When Al3BP3Sb [Pmm2] is calculated with HSE06, the volume is 20.0 Å³ per atom.
We ran MS1 on Al6AgCuNi4 [C2/m] and found that its volume is 12.6 Å³ per atom.